DFT results

Task: estimate the DFT-r2SCAN result for KBa₄Hf₅N₁₀ (space group P4/n, tetragonal).
Answer: shear modulus G 40 GPa and Young modulus 106 GPa

Q: What does DFT-PBEsol give for NaNd₂Co₂Si₂ (space group I4/mmm, tetragonal)?
A: The bulk modulus B_0 is 38 GPa.

Task: estimate the r2SCAN+U ΔSCF, scaled to measurement result for lanthanum yttriate (LaYO₃) (space group R3̄, rhombohedral).
Answer: estimated position of the lowest-energy 4f–5d absorption of trivalent cerium 2.88 eV

Task: estimate the DFT-r2SCAN result for Sr₁₀(O₂)(PO₄)₆ (space group P3̄, trigonal).
Answer: self-trapping energy for holes 1.59 eV and STH level depth 3.11 eV